compound	case	theory	remark	threshold recoil energy Eth [eV]	recoil threshold in units of the frozen-atom removal energy
Si(100)-(2×1), with one NH2 and one H on each dimer, and every NH2 on the same side of the row	recoil ejection of H from the surface, kick along the outward normal to the H atom, which has 1 H-N bond to the surface and is outermost, 1.18 nm² cell at 0 K	r2SCAN molecular dynamics	this method missed its lab check on differences between elements' cohesive energies	5.30	1.14